{"compound": "Bi1 N1 Se2 Th1", "space_group": "P4/nmm", "system": "temperature: 600, bands: hse06, carriers: holes, doping: 19", "method": "r²SCAN's bands fitted to HSE06's (with spin-orbit coupling)", "bandgap of the input band structure (HSE06 with SOC) [eV]": 0.31}
{"compound": "trifluoroborane", "space_group": "R-3c", "method": "BSE on r²SCAN", "linear dichroism at the B 1s absorption edge [Mb]": 34.90}